Calculated properties

bare p(2×2) reconstruction of Ge(100), dimers buckled, reaction SiH3* → SiH2* + H* (further dissociation; following SiH3(NiPr2) → SiH3* + NiPr2*; the grafted Si is bonded to one Ge of the surface), lateral cell area of 1.28 nm²
functional: r²SCAN+rVV10
remark: a state may be no true minimum
length of the newly formed H-Ge bond in the product: 1.54 Å
length of the newly formed Si-Ge bond in the product: 2.46 Å